r²SCAN with half a core hole gives an O atom (of a hydroxyl; neighbours Ga at 1.86 Å (which has 4 O), In at 2.09 Å (6 O); H at 1.034 Å; 1.03 Å from the defect) at interstitial H (charge +1; as a hydroxyl; nearest metals Ga at 2.5 Å, Ga at 2.5 Å, In at 2.6 Å, Ga at 2.7 Å and In at 3.1 Å) in amorphous In-Ga-Zn-O (In:Ga:Zn = 2:2:1) (remark: such values missed their lab check; a learned potential made the glass) an O K-edge XANES onset shift (same atom, with defect minus without) of 1.73 eV and a centre-of-gravity shift of the O K-edge absorption spectrum with respect to the same atom in the defect-free cell of 1.51 eV. LAK with a full core hole on r²SCAN geometries gives an O atom (neighbours Zn at 1.99 Å (which has 4 O), Zn at 2.02 Å (4 O), Zn at 2.02 Å (4 O), In at 2.21 Å (5 O); 2.44 Å from the defect) at an O vacancy (charge +2; the missing O was bonded to 2 In and 2 Zn; nearest metals Zn at 2.0 Å, In at 2.4 Å, Zn at 2.6 Å, In at 2.9 Å and Zn at 3.3 Å) in a-In-Zn-O (cation ratio In:Zn = 1:5) (remark: such values missed their lab check; a learned potential made the glass) an O K-edge XANES onset shift (same atom, with defect minus without) of -0.44 eV and a centre-of-gravity shift of the O K-edge absorption spectrum with respect to the same atom in the defect-free cell of 0.09 eV.